First-principles data

1. PtPdGeSi in P21/m: optB88-vdW (remark: doubtful: it includes the strain energy of another functional's geometry) ΔHf -0.42 eV/atom
2. YScGa4N6 in Cm, #8: r2SCAN effective mass of electrons 0.48 m0